Computed values

the reaction CH2NCH2* → CH2NCH* + H* on Mo/N-terminated β-Mo2N(001) | r2SCAN+rVV10//rev-vdW-DF2 (remark: the same calculation in rev-vdW-DF2 missed its lab check; the program warned about an electronic state) | activation barrier from the adsorbed reactant: 0.47 eV
amorphous InGaZnO4 cooled from the melt at 270 K/ps, O atom (bonded to 1 In, 1 Ga and 2 Zn; 2.98 Å from the defect) at an O vacancy holding two H (charge +2; as one H on metal and a hydroxyl; the missing O was bonded to 2 Ga and 1 Zn; nearest metals Ga at 1.8 Å, Zn at 1.9 Å, Ga at 2.4 Å, In at 2.8 Å and Zn at 3.6 Å) | HSE06 on r2SCAN geometries (remark: such values missed their lab check; a learned potential made the glass; includes a lasting rearrangement of the glass) | quadrupole coupling C_Q of ¹⁷O: -3.54 MHz
Si-N cleavage reaction in silicon nitride wet etching by aqueous HF2⁻ (model cluster Si(NH2)(OH)2-N(SiH3)2), associative attack at 1 molar etchant, with 3 more water molecules included explicitly | ωB97M-V/C-PCM//B3LYP-D4 (remark: this method missed its lab check; probably overstates the barrier, as another protonated group would leave first; ωB97M-V's Si-N barriers are far below those from measured etch rates) | Gibbs energy barrier at 25 °C (largest rise from the reactants or any minimum reached first): 62.5 kJ/mol | log10 of the Eyring rate per bond in s⁻¹ (25 °C, 1 mol/L of etchant): 1.8
the reaction CH2C(CH)O* → CHCO* + CH2* on Cu(111) | optB88-vdW//rev-vdW-DF2 (remark: the same calculation in rev-vdW-DF2 missed its lab check) | activation barrier from the adsorbed reactant: 0.99 eV
ion-pair dissociation of gaseous GeBr into Ge⁺ and Br⁻ by electron impact | CCSD(T)//ωB97X-D3(BJ) (remark: not checked against measurements) | thermochemical threshold energy at 0 K: 7.95 eV
α-quartz SiO2 (P3221), interstitial Si, charge +1, spin 1/2, about C1 symmetry | HSE (remark: the state is in doubt) | net spin on all the O atoms: 0.28 electrons | net spin on all the Si atoms: 0.72 electrons
additional In atom dissolved in a-SiC:H (42% H), net charge +1, mean of per-cell minimum-energy sites | r²SCAN (remark: the glass is a bond-switching model) | net spin moment: 0 μB
NiAl (Pm-3m, cubic), Co_Ni | r²SCAN (remark: not checked against measurements) | solution energy (against bulk Co and bulk Ni): 0.29 eV